PBE0-D3(BJ)/SMD//B3LYP-D4 run on aqueous cleavage of the Si-O bond of Si((CH2)3NH2)(OH)2-OSiH3 (a cluster model of a low-k film or a silane's monolayer) by acid hydrolysis with H3O⁺, 3 additional explicit water molecules, 1 M etchant, associative mechanism (remark: this method missed its lab check; the change with temperature is unreliable) finished: decadic logarithm of the Eyring–Polanyi rate per bond in s⁻¹ at 80 °C with etchant at 1 mol dm⁻³ = -1.2, decadic logarithm of the Eyring–Polanyi rate per bond in s⁻¹ at 160 °C with etchant at 1 mol dm⁻³ = 1.2
transition-state theory with Eckart tunneling on ωB97M-V//ωB97X-D3(BJ) run on gas-phase abstraction channel Cu(dmap)2 + CH3 → Cu(CH3N(CH3)CHCH(CH3)O)(dmap) + CH4, dmap: 1-dimethylamino-2-propoxide (remark: not checked against measurements) finished: log10(k_∞/cm³ molecule⁻¹ s⁻¹) at 100 °C = -35.2, log10(k_∞/cm³ molecule⁻¹ s⁻¹) at 200 °C = -30.6, log10(k_∞/cm³ molecule⁻¹ s⁻¹) at 300 °C = -27.6, log10(k_∞/cm³ molecule⁻¹ s⁻¹) at 400 °C = -25.5
RPBE//rev-vdW-DF2 run on Rh(acac)(cod) adsorbed on Rh(211) precovered with 11.2 B per nm², 1.78 nm² cell, acac: acetylacetonate, cod: 1,5-cyclooctadiene (remark: the same calculation in rev-vdW-DF2 missed its lab check on clean surfaces; the surface itself rearranges) finished: ΔE_ads (negative for stable adsorption) = 0.12 eV
harmonic transition-state theory on rev-vdW-DF2 run on Pt(CH2CHCH2)* + O* → Pt(CH2CHCH)* + OH* on Pt(111) (remark: this method missed its lab check on barriers) finished: log10 k_fwd (s⁻¹ per site, unit coverages) at 200 °C = -0.3, log10 k_fwd (s⁻¹ per site, unit coverages) at 300 °C = 2.0, log10 k_fwd (s⁻¹ per site, unit coverages) at 400 °C = 3.7, lg(k_rev/s⁻¹) at 300 °C, site-normalised, unit coverages = 4.2
DFT (r2SCAN) run on Mo-segregated Ru(0001)/TiN(001) coincidence interface, 1.01 nm² of interface per solute atom, surface cell ratio 16:11, relative rotation 4.3°, residual TiN strain 3.1% / -0.2% (remark: not checked against measurements; an idealized interface, with no sites tried inside the TiN) finished: E_seg,FS (solute, bulk Ru substitutional site to TiN fracture surface, negative if bound) = 4.17 eV
DFT (PBEsol) run on α-cristobalite SiO2(101) with a single-silanol density of 4.9 nm⁻², band of the Si-O stretch of OH bonded to Si (mixed with the bend of OH bonded to Si; motion of the slab's own bonds; the lower in wavenumber of 2 such; 2 modes per cell) at the reacting site before the step B-O-H* + HfCl4 → B-O-HfCl3* + HCl (earlier: BCl3 binds at O-H and loses Cl as HCl, then H2O replaces the grafted group's Cl with OH, releasing HCl (twice)), 1.6 nm² per periodic cell (remark: such values missed their lab check in r2SCAN+rVV10) finished: intensity-weighted centroid of the harmonic frequencies = 897 1/cm
rev-vdW-DF2//r2SCAN+rVV10 run on Si(111), with one H on each top Si atom, etch step (*Si)GeH2(OH) + HF(g) + H2O(g) → *SiH + GeH2F(OH)(g) + H2O(g) (HF breaking the last Ge-Si back bond, with H2O as the proton's relay), 1.15 nm² cell (remark: r2SCAN+rVV10 missed its lab check on barriers; a higher saddle may lie on the way; a lower path may exist; the reference surface relaxed to a lower form; the saddle covers only part of the step) finished: activation barrier relative to the adsorbed reactants = 1.83 eV, saddle-point energy relative to the separated-reactant asymptote = 0.89 eV, activation energy of the reverse reaction starting from the adsorbed products = 1.54 eV
r2SCAN+rVV10 run on clean (001) facet of m-WO3, band of the W-O stretch of O bonded to Mo and W (mixed with the Mo-O stretch of O bonded to Mo and W; Mo-Cl stretch of Cl bonded to Mo; one mode per cell) at the reacting site after the step MoO2Cl2 → MoO2Cl* + Cl*, 1.1 nm² per periodic cell (remark: not checked against measurements; the product may have lower forms; less sure, as it couples to atoms that were held) finished: infrared intensity per cell for polarization perpendicular to the surface = 32 km/mol